| formula | space group | case | theory | remark | result |
|---|---|---|---|---|---|
| ordered Mg0.5Zn0.5O | Pna21, #33 | bands: hse06, direction: fastest, kelvin: 300, field: 300, length: 50 | ensemble Monte Carlo (on r²SCAN's valleys corrected by HSE06) | - | drift velocity of electrons in an electric field of 300 kV/cm 1.99 10⁷ cm/s; mean electron energy ⟨E⟩ (F = 300 kV/cm) 0.157 eV; transient electron drift velocity averaged over the initial 50 nm at 300 kV/cm 1.88 10⁷ cm/s; longitudinal electron mobility (∥ E, Monte Carlo) 310 cm2/V·s |
| scheelite WSrO4 | I41/a, #88 | - | ensemble Monte Carlo (on r²SCAN's valleys corrected by HSE06) | - | drift velocity of electrons in an electric field of 300 kV/cm 0.09 10⁷ cm/s |
| W2Rb2O7 | P21/c, #14 | bands: hse06, direction: fastest, kelvin: 300, field: 300, length: 50, deformation: 0.5 | ensemble Monte Carlo (on r²SCAN's valleys corrected by HSE06, with an input set by hand) | with an input chosen by hand, with imaginary phonons left out | drift velocity of electrons in an electric field of 300 kV/cm 0.43 10⁷ cm/s; mean electron energy ⟨E⟩ (F = 300 kV/cm) 0.047 eV; transient electron drift velocity averaged over the initial 50 nm at 300 kV/cm 0.421 10⁷ cm/s; longitudinal electron mobility (∥ E, Monte Carlo) 18 cm2/V·s |
| K2NiF4-type SnBa2O4 | - | - | ensemble Monte Carlo (on r²SCAN's valleys corrected by HSE06) | - | drift velocity of electrons in an electric field of 300 kV/cm 1.23 10⁷ cm/s |
| Ga2AgNaO4 | P21, #4 | bands: hse06, direction: fastest, kelvin: 300, field: 300, length: 50 | ensemble Monte Carlo (on r²SCAN's valleys corrected by HSE06) | - | drift velocity of electrons in an electric field of 300 kV/cm 2.05 10⁷ cm/s; mean electron energy ⟨E⟩ (F = 300 kV/cm) 0.286 eV; transient electron drift velocity averaged over the initial 50 nm at 300 kV/cm 1.90 10⁷ cm/s; longitudinal electron mobility (∥ E, Monte Carlo) 160 cm2/V·s |
| ScY2N3 | P-3m1, #164 | bands: hse06, direction: fastest, kelvin: 300, field: 300, length: 50, mass: 0.38 | ensemble Monte Carlo (on r²SCAN's valleys corrected by HSE06, with an input set by hand) | with an input chosen by hand, with imaginary phonons left out | drift velocity of electrons in an electric field of 300 kV/cm 1.79 10⁷ cm/s; mean electron energy ⟨E⟩ (F = 300 kV/cm) 0.221 eV; transient electron drift velocity averaged over the initial 50 nm at 300 kV/cm 1.70 10⁷ cm/s; longitudinal electron mobility (∥ E, Monte Carlo) 320 cm2/V·s |
| thortveitite (Sc2Si2O7) | C2/m, #12 | - | ensemble Monte Carlo (on r²SCAN's valleys corrected by HSE06) | - | drift velocity of electrons in an electric field of 300 kV/cm 0.40 10⁷ cm/s |
| Mg2CaN2 | P-3m1, #164 | - | ensemble Monte Carlo (on r²SCAN's valleys corrected by HSE06) | - | drift velocity of electrons in an electric field of 300 kV/cm 1.54 10⁷ cm/s |